Calculated properties

amorphous In-Zn oxide (In:Zn = 5:1), O atom (neighbours Zn at 2.00 Å (which has 4 O), In at 2.06 Å (4 O), In at 2.18 Å (6 O), In at 2.33 Å (6 O); 3.22 Å from the defect) at an O vacancy (charge 0; the missing O was bonded to 3 In and 1 Zn; nearest metals In at 1.8 Å, Zn at 2.4 Å, In at 2.6 Å, In at 2.7 Å and In at 3.0 Å) / r2SCAN with a full core hole (remark: such values missed their lab check; a learned potential made the glass; it may ionize in a larger cell) / shift of the onset of the O K-edge absorption (relative to the same atom without the defect): -0.20 eV / shift of the centroid of the O K-edge absorption (relative to the same atom without the defect): 0.41 eV
amorphous Ga-Zn oxide (Ga:Zn = 1:2), O atom (of a hydroxyl; neighbours Ga at 1.88 Å (which has 4 O), Zn at 1.98 Å (4 O), Zn at 2.24 Å (5 O); H at 1.003 Å; 1.0 Å from the defect) at interstitial H (charge +1; as a hydroxyl; nearest metals Ga at 2.4 Å, Zn at 2.5 Å, Zn at 2.5 Å, Zn at 2.6 Å and Zn at 2.8 Å) / r2SCAN with a full core hole (remark: such values missed their lab check; a learned potential made the glass; includes a lasting rearrangement of the glass) / shift of the onset of the O K-edge absorption (relative to the same atom without the defect): 1.94 eV / shift of the centroid of the O K-edge absorption (relative to the same atom without the defect): 0.97 eV
amorphous In-Ga-Zn-O (In:Ga:Zn = 3:2:1), O atom (of a hydroxyl; neighbours Ga at 1.93 Å (which has 5 O), In at 2.23 Å (6 O); H at 0.987 Å; 0.99 Å from the defect) at interstitial H (charge +1; as a hydroxyl; nearest metals Ga at 2.4 Å, In at 2.6 Å, Ga at 2.7 Å, Ga at 3.1 Å and Ga at 3.2 Å) / r2SCAN with a full core hole (remark: such values missed their lab check; a learned potential made the glass; includes a lasting rearrangement of the glass) / shift of the onset of the O K-edge absorption (relative to the same atom without the defect): 1.99 eV / shift of the centroid of the O K-edge absorption (relative to the same atom without the defect): 0.90 eV
reduced-density amorphous InGaZnO₄ (ρ = 5.53 g cm⁻³), O atom (neighbours Ga at 1.94 Å (which has 5 O), In at 2.08 Å (4 O), In at 2.19 Å (6 O); 3.5 Å from the defect) at an O vacancy (charge 0; the missing O was bonded to 2 In and 2 Ga; nearest metals Ga at 1.7 Å, In at 1.8 Å, In at 2.4 Å, Ga at 2.5 Å and In at 3.3 Å) / r2SCAN with a full core hole (remark: such values missed their lab check; a learned potential made the glass) / shift of the onset of the O K-edge absorption (relative to the same atom without the defect): -0.23 eV / shift of the centroid of the O K-edge absorption (relative to the same atom without the defect): 0.22 eV
a-InZnO (In:Zn = 1:2), O atom (of a hydroxyl; neighbours Zn at 2.03 Å (which has 5 O), Zn at 2.05 Å (4 O), In at 2.26 Å (6 O); H at 0.969 Å; 0.97 Å from the defect) at interstitial H (charge +1; as a hydroxyl; nearest metals Zn at 2.4 Å, Zn at 2.4 Å, Zn at 2.5 Å, Zn at 2.6 Å and In at 2.8 Å) / LAK with a full core hole on r2SCAN geometries (remark: such values missed their lab check; a learned potential made the glass) / shift of the onset of the O K-edge absorption (relative to the same atom without the defect): 1.31 eV / shift of the centroid of the O K-edge absorption (relative to the same atom without the defect): 0.82 eV
amorphous In-Ga-Zn-O (In:Ga:Zn = 3:1:2), O atom (of a hydroxyl; neighbours Zn at 2.11 Å (which has 4 O), In at 2.17 Å (5 O), In at 2.34 Å (6 O); H at 0.980 Å; 0.98 Å from the defect) at interstitial H (charge +1; as a hydroxyl; nearest metals Zn at 2.4 Å, In at 2.5 Å, Zn at 2.7 Å, In at 2.8 Å and Ga at 2.8 Å) / r2SCAN with half a core hole (remark: such values missed their lab check; a learned potential made the glass) / shift of the onset of the O K-edge absorption (relative to the same atom without the defect): 2.30 eV / shift of the centroid of the O K-edge absorption (relative to the same atom without the defect): 1.11 eV
a-InZnO (In:Zn = 1:5), O atom (of a hydroxyl; neighbours Zn at 2.01 Å (which has 4 O), Zn at 2.14 Å (4 O), In at 2.49 Å (6 O); H at 0.976 Å; 0.98 Å from the defect) at interstitial H (charge +1; as a hydroxyl; nearest metals Zn at 2.4 Å, Zn at 2.4 Å, Zn at 2.6 Å, Zn at 2.6 Å and In at 2.7 Å) / r2SCAN with a full core hole (remark: such values missed their lab check; a learned potential made the glass) / shift of the onset of the O K-edge absorption (relative to the same atom without the defect): 1.84 eV / shift of the centroid of the O K-edge absorption (relative to the same atom without the defect): 0.84 eV
a-InZnO (In:Zn = 1:3), O atom (neighbours Zn at 1.87 Å (which has 4 O), Zn at 1.88 Å (4 O), Zn at 1.93 Å (4 O); 2.94 Å from the defect) at an O vacancy (charge 0; the missing O was bonded to 2 In and 1 Zn; nearest metals In at 2.0 Å, In at 2.1 Å, Zn at 2.6 Å, Zn at 2.8 Å and Zn at 3.4 Å) / LAK with a full core hole on r2SCAN geometries (remark: such values missed their lab check; a learned potential made the glass; it may ionize in a larger cell) / shift of the onset of the O K-edge absorption (relative to the same atom without the defect): -0.20 eV / shift of the centroid of the O K-edge absorption (relative to the same atom without the defect): 0.05 eV
amorphous In-Ga-Zn oxide (In:Ga:Zn = 1:1:2), O atom (neighbours Ga at 1.95 Å (which has 4 O), Zn at 2.05 Å (4 O), Ga at 2.14 Å (3 O), Ga at 2.19 Å (5 O); 2.92 Å from the defect) at an O vacancy (charge 0; the missing O was bonded to 2 Ga and 1 Zn; nearest metals Ga at 1.5 Å, Ga at 1.8 Å, Ga at 3.2 Å, Zn at 3.3 Å and Zn at 3.4 Å) / LAK with a full core hole on r2SCAN geometries (remark: such values missed their lab check; a learned potential made the glass; includes a lasting rearrangement of the glass) / shift of the onset of the O K-edge absorption (relative to the same atom without the defect): -0.11 eV / shift of the centroid of the O K-edge absorption (relative to the same atom without the defect): -0.27 eV
a-InGaO (In:Ga = 2:1), O atom (neighbours Ga at 1.84 Å (which has 4 O), In at 2.19 Å (5 O), In at 2.44 Å (5 O), In at 2.44 Å (6 O); 2.33 Å from the defect) at an O vacancy (charge 0; the missing O was bonded to 2 In and 2 Ga; nearest metals Ga at 1.6 Å, In at 2.1 Å, Ga at 2.2 Å, In at 2.4 Å and Ga at 3.4 Å) / r2SCAN with half a core hole (remark: such values missed their lab check; a learned potential made the glass; the structure isn't a minimum in HSE06) / shift of the onset of the O K-edge absorption (relative to the same atom without the defect): -0.41 eV / shift of the centroid of the O K-edge absorption (relative to the same atom without the defect): -0.30 eV
a-InGaO (In:Ga = 3:1), O atom (of a hydroxyl; neighbours Ga at 2.11 Å (which has 6 O), In at 2.27 Å (6 O), In at 2.57 Å (6 O); H at 0.974 Å; 0.97 Å from the defect) at interstitial H (charge +1; as a hydroxyl; nearest metals Ga at 2.4 Å, In at 2.6 Å, In at 2.7 Å, In at 2.8 Å and In at 3.1 Å) / r2SCAN with half a core hole (remark: such values missed their lab check; a learned potential made the glass) / shift of the onset of the O K-edge absorption (relative to the same atom without the defect): 1.90 eV / shift of the centroid of the O K-edge absorption (relative to the same atom without the defect): 1.26 eV
amorphous In-Ga-Zn-O (In:Ga:Zn = 2:3:1), O atom (of a hydroxyl; neighbours Ga at 1.86 Å (which has 4 O), In at 2.11 Å (6 O); H at 1.023 Å; 1.02 Å from the defect) at interstitial H (charge +1; as a hydroxyl; nearest metals Ga at 2.3 Å, In at 2.6 Å, In at 2.7 Å, In at 2.9 Å and In at 2.9 Å) / r2SCAN with a full core hole (remark: such values missed their lab check; a learned potential made the glass) / shift of the onset of the O K-edge absorption (relative to the same atom without the defect): 1.22 eV / shift of the centroid of the O K-edge absorption (relative to the same atom without the defect): 0.91 eV